DFT results

Q: What does HSE06 hybrid DFT give for SiGe5N8 (Cc) (-0.8% biaxial strain in the (001) plane)?
A: The computed smallest direct gap is 4.490 eV.

Q: What does DFT (PBEsol) give for InGaC3N6 (R3c)?
A: The computed smallest direct gap is 2.030 eV.

Q: What does r2SCAN+D3(BJ) give for KScZr2O6 (Amm2)?
A: The computed smallest direct gap is 4.227 eV.

Task: estimate the DFT-LDA result for Al2TaNbO8 (I-4m2).
Answer: computed smallest direct gap 3.495 eV